Simulation summary

At the r²SCAN on HSE06 geometries level, Re on Mg's site in MgO (space group Fm-3m) (charge +3, spin 1, about D4h symmetry, nucleus: Re with 6 O at 1.95 to 2.02 Å, part of the defect and with the most spin) (remark: transition-metal guests' couplings missed their lab check; the orbital term is left out, and may be large) shows an anisotropic ¹⁸⁷Re hyperfine constant b (A∥ = a + 2b) of 109 MHz.